Calculated properties

| Formula | Symmetry | Method | Remark | Result |
|---|---|---|---|---|
| SrPdF6 | R-3m | r2SCAN meta-GGA | - | ∂E_g/∂p 0.0 meV/GPa; theoretical dE_g/d ln V 0.00 eV; theoretical dE_g^dir/d ln V -0.45 eV; B 64.3 GPa |
| C11H12N4O8Zn2 | P-1 | r2SCAN+rVV10 | - | ∂E_g/∂p 4.3 meV/GPa; theoretical dE_g/d ln V -0.07 eV; theoretical dE_g^dir/d ln V -0.43 eV; B 17.3 GPa |
| Ag5(PO4)Te | P4/nmm | r2SCAN meta-GGA | - | ∂E_g/∂p -13.8 meV/GPa; theoretical dE_g/d ln V 0.92 eV; theoretical dE_g^dir/d ln V -0.39 eV; B 66.7 GPa |
| ZrWO4 | I41/amd | r2SCAN+U | - | ∂E_g/∂p -5.7 meV/GPa; theoretical dE_g/d ln V 1.58 eV; theoretical dE_g^dir/d ln V 1.50 eV; relative change in magnetic moment per unit volumetric strain, (dM/M)/(dV/V) 0.19; B 279 GPa |
| Y2CuInTe4 | Cmcm | r2SCAN+rVV10 | - | ∂E_g/∂p -96.1 meV/GPa; theoretical dE_g/d ln V 4.03 eV; B 41.9 GPa |
| CuTaF6 | I4/m | r2SCAN meta-GGA | - | ∂E_g/∂p 3.8 meV/GPa; theoretical dE_g/d ln V -0.09 eV; theoretical dE_g^dir/d ln V -0.09 eV; B 24.5 GPa |
| Ba2Zn(BO3)2 | C2/m | r2SCAN meta-GGA | - | ∂E_g/∂p 63.9 meV/GPa; theoretical dE_g/d ln V -4.43 eV; theoretical dE_g^dir/d ln V -4.43 eV; B 69.3 GPa |
| Ca2MnAlS5 | Cmc21 | r2SCAN meta-GGA | - | ∂E_g/∂p -56.5 meV/GPa; theoretical dE_g/d ln V 2.85 eV; theoretical dE_g^dir/d ln V 2.76 eV; relative change in magnetic moment per unit volumetric strain, (dM/M)/(dV/V) 0.24; B 50.4 GPa |
| Nd2MgIrO6 | P21/c | r2SCAN meta-GGA | 4f levels left out; 4f moments left out | ∂E_g/∂p -4.7 meV/GPa; theoretical dE_g/d ln V 0.82 eV; theoretical dE_g^dir/d ln V 0.94 eV; relative change in magnetic moment per unit volumetric strain, (dM/M)/(dV/V) 0.39; B 173 GPa |
| C10H8CdN6Se2 | P21/c | r2SCAN+rVV10 | - | ∂E_g/∂p 20.0 meV/GPa; theoretical dE_g/d ln V -0.27 eV; B 13.3 GPa |
| BaCaAg2As2 | P-3m1 | r2SCAN+rVV10 | - | ∂E_g/∂p 63.1 meV/GPa; theoretical dE_g/d ln V -3.47 eV; theoretical dE_g^dir/d ln V -3.47 eV; B 54.9 GPa |
| Ca2OsH6 | Fm-3m | r2SCAN meta-GGA | - | ∂E_g/∂p 25.7 meV/GPa; theoretical dE_g/d ln V -1.63 eV; theoretical dE_g^dir/d ln V -1.66 eV; B 63.4 GPa |
| C12H10AgN3O5 | C2 | r2SCAN+rVV10 | - | ∂E_g/∂p -125 meV/GPa; theoretical dE_g/d ln V 1.84 eV; theoretical dE_g^dir/d ln V 1.85 eV; B 14.8 GPa |
| Bi(BF4)3 | P63/m | r2SCAN meta-GGA | - | ∂E_g/∂p 152 meV/GPa; theoretical dE_g/d ln V -3.64 eV; theoretical dE_g^dir/d ln V -4.09 eV; B 24.0 GPa |
| Ba3Sc2S6 | I4/mmm | r2SCAN+rVV10 | - | ∂E_g/∂p -23.7 meV/GPa; theoretical dE_g/d ln V 1.29 eV; theoretical dE_g^dir/d ln V 1.29 eV; B 54.4 GPa |
| Mn5Ti3O16 | Cm | r2SCAN+U | - | ∂E_g/∂p 21.8 meV/GPa; theoretical dE_g/d ln V -3.13 eV; theoretical dE_g^dir/d ln V -3.23 eV; relative change in magnetic moment per unit volumetric strain, (dM/M)/(dV/V) 0.59; B 144 GPa |
| Sr2CrSnO6 | C2/m | r2SCAN+U | - | ∂E_g/∂p 0.5 meV/GPa; theoretical dE_g/d ln V -0.08 eV; theoretical dE_g^dir/d ln V -0.08 eV; relative change in magnetic moment per unit volumetric strain, (dM/M)/(dV/V) 0.45; B 174 GPa |
| FeSnF6 | C2/m | r2SCAN+U | - | ∂E_g/∂p -11.1 meV/GPa; theoretical dE_g/d ln V 0.43 eV; theoretical dE_g^dir/d ln V 0.58 eV; relative change in magnetic moment per unit volumetric strain, (dM/M)/(dV/V) -0.01; B 38.9 GPa |
| La3Ag3Bi4 | I-43d | r2SCAN+rVV10 | - | ∂E_g/∂p -2.9 meV/GPa; theoretical dE_g/d ln V 0.19 eV; theoretical dE_g^dir/d ln V -1.20 eV; B 65.6 GPa |
| MgFeF6 | P-1 | r2SCAN+U | - | ∂E_g/∂p 16.5 meV/GPa; theoretical dE_g/d ln V -0.41 eV; theoretical dE_g^dir/d ln V -0.38 eV; relative change in magnetic moment per unit volumetric strain, (dM/M)/(dV/V) 0.03; B 24.6 GPa |
| Rb2KIrH6 | Fm-3m | r2SCAN meta-GGA | - | ∂E_g/∂p 106 meV/GPa; theoretical dE_g/d ln V -2.90 eV; theoretical dE_g^dir/d ln V -3.13 eV; B 27.4 GPa |
| Ga2AlVO6 | C2/c | r2SCAN+U | - | ∂E_g/∂p -1.5 meV/GPa; theoretical dE_g/d ln V 0.29 eV; theoretical dE_g^dir/d ln V 0.29 eV; relative change in magnetic moment per unit volumetric strain, (dM/M)/(dV/V) 0.25; B 196 GPa |
| InAsSe | Pnma | r2SCAN+rVV10 | - | ∂E_g/∂p -37.8 meV/GPa; theoretical dE_g/d ln V 0.76 eV; theoretical dE_g^dir/d ln V 0.99 eV; B 20.1 GPa |
| SrCaMnTiO6 | P4mm | r2SCAN+U | - | ∂E_g/∂p 24.5 meV/GPa; theoretical dE_g/d ln V -4.50 eV; theoretical dE_g^dir/d ln V -4.51 eV; relative change in magnetic moment per unit volumetric strain, (dM/M)/(dV/V) 0.40; B 183 GPa |
| Li14P2O3N6 | P-3 | r2SCAN meta-GGA | - | ∂E_g/∂p 82.6 meV/GPa; theoretical dE_g/d ln V -7.34 eV; theoretical dE_g^dir/d ln V -1.55 eV; B 88.9 GPa |
| Au3SnP7 | P21/m | r2SCAN meta-GGA | - | ∂E_g/∂p -4.6 meV/GPa; theoretical dE_g/d ln V 0.44 eV; theoretical dE_g^dir/d ln V -0.16 eV; B 93.7 GPa |
| C4H22Cl3O10Pr | P-1 | r2SCAN+rVV10 | 4f levels left out | ∂E_g/∂p 84.4 meV/GPa; theoretical dE_g/d ln V -2.24 eV; theoretical dE_g^dir/d ln V -2.53 eV; B 26.6 GPa |
| Bi3SbS6 | P21/m | r2SCAN+rVV10 | - | ∂E_g/∂p 20.5 meV/GPa; theoretical dE_g/d ln V -0.66 eV; theoretical dE_g^dir/d ln V -0.11 eV; B 32.4 GPa |
| BaSrZnWO6 | F-43m | r2SCAN meta-GGA | - | ∂E_g/∂p -14.7 meV/GPa; theoretical dE_g/d ln V 2.17 eV; theoretical dE_g^dir/d ln V -2.07 eV; B 148 GPa |
| Ca2Mn(AsO4)2·2H2O | P21/c | r2SCAN+U | - | ∂E_g/∂p 4.9 meV/GPa; theoretical dE_g/d ln V -0.37 eV; theoretical dE_g^dir/d ln V -0.41 eV; relative change in magnetic moment per unit volumetric strain, (dM/M)/(dV/V) 0.01; B 76.1 GPa |
| W2O3(PO4)2 | P21/m | r2SCAN meta-GGA | - | ∂E_g/∂p 13.7 meV/GPa; theoretical dE_g/d ln V -0.70 eV; theoretical dE_g^dir/d ln V -0.81 eV; B 51.3 GPa |
| Sr2Cu2ZnO2S2 | I4/mmm | r2SCAN meta-GGA | - | ∂E_g/∂p 20.5 meV/GPa; theoretical dE_g/d ln V -1.73 eV; theoretical dE_g^dir/d ln V -7.23 eV; B 84.4 GPa |